PBE0-D3(BJ)/SMD//B3LYP-D4 predicts that the aqueous cleavage of the Si-N bond of Si(NHSiH3)3-NH2 (a cluster model of silicon nitride) by HO2⁻ (keeping its O-O bond) (3 further explicit waters, etchant at 1 mol/L, associative path) (remark: this method missed its lab check; in ωB97M-V/SMD it lies below a neighboring minimum, so is no barrier from that side) has a ΔG(TS3, Si–N cleavage) vs. separated reactants at 25 °C of 17.7 kJ/mol.
PBEsol + Kubo-Greenwood gives Ni48Al12N40 (amorphous) (melt-quench structure, FM start, frozen ions, spin-up and spin-down conductivities added) (remark: this method missed its lab check on glasses; spin mixing could raise it; the true value may be far higher, owing to localization; some light atoms bonded to each other; partly a metal with trapped N2 molecules; its elements have begun to separate, so it may depend on the cell's size; not fully relaxed; a learned potential made the glass) a residual electrical resistivity of 318 μΩ cm.
LAK on r²SCAN geometries gives an O atom (bonded to 2 Ga and 1 Zn; 3.74 Å from the defect) at an O vacancy holding one H (charge +1; as H on metal; the missing O was bonded to 3 Ga; nearest metals Ga at 1.9 Å, Ga at 2.0 Å, Ga at 2.1 Å, Ga at 3.0 Å and Ga at 3.5 Å) in non-crystalline Ga-Zn oxide of metal composition Ga:Zn = 5:1 (remark: such values missed their lab check; a learned potential made the glass; the sign means little, as η is near 1) an electric quadrupole coupling constant C_Q of the O-17 nucleus of -5.08 MHz.
PBE0-D3(BJ)/SMD//B3LYP-D4 with no outer waters and a literature proton hydration energy gives the aqueous equilibrium [Ni(C10H12N2O8)(H2O)]²⁻ ⇌ [Ni(C10H12N2O8)(OH)]³⁻ + H⁺ (ligand, in any protonation state: ethylenediaminetetraacetate) (remark: the same calculation in ωB97M-V/SMD missed its lab check; the method's mean absolute error on like measurements is 4.1 log units; a species may have a lower form) a pK_a at 25 °C of 20.8.
harmonic transition-state theory on r²SCAN+rVV10//rev-vdW-DF2 gives the reaction Cu(hfac)(cod)* → Cu(hfac)* + cod* on Al-terminated θ-CuAl2(001) precovered with 3.8 CH3 per nm² (1.83 nm² cell, cod: 1,5-cyclooctadiene, hfac: hexafluoroacetylacetonate) (remark: the same calculation in rev-vdW-DF2 missed its lab check on clean surfaces' barriers; the saddle has no imaginary mode on a rigid slab; the surface itself rearranges; the search may have missed a lower arrangement of the layer; may be too fast, as any rise to the separated fragments isn't counted; further bonds break past the saddle) a log10(s_r) at 300 °C, with s_r the reactive sticking coefficient without blocking by the layer of 0.0.
PBEsol + harmonic transition-state theory on rescaled r²SCAN geometries and vibrations predicts that interstitial boron (B_{i}) diffusion in cubic Al1 Sc1 (Pm-3m, cubic) (B2H6/H2 atmosphere at 1 bar per gas, treated as a dilute solid solution with no compound precipitation) (remark: not checked against measurements; the whole cell distorts at a saddle, so it may depend much on the cell's size; beyond the dilute limit, so only a formal value) has a log₁₀ of the permeability Φ (atoms m⁻¹ s⁻¹) at 800 °C of 20.1.
harmonic transition-state theory on optB88-vdW//rev-vdW-DF2 gives the dissociation of MoF6* into MoF5* and F* on the Si-terminated Mo3Si(110) surface precovered with 8.9 Si atoms/nm² (in-plane cell area 1.35 nm²) (remark: the same calculation in rev-vdW-DF2 missed its lab check on clean surfaces' barriers; may be too fast, as any rise to the separated fragments isn't counted; further bonds break past the saddle) a 200 °C forward rate constant, log10(k/s⁻¹) of 8.8, a 300 °C forward rate constant, log10(k/s⁻¹) of 9.4, a 400 °C forward rate constant, log10(k/s⁻¹) of 9.8 and a log10 of the reaction probability per incident gas molecule at 300 °C of 0.0.
rev-vdW-DF2 gives Zr in place of one Ti atom 5.1 Å below the Si/Ti-terminated Ti5Si3(0001) surface (remark: this method missed its lab check on pure metals) a formation energy of substitutional Zr on the Ti site (referenced to the elemental solids) of -0.11 eV.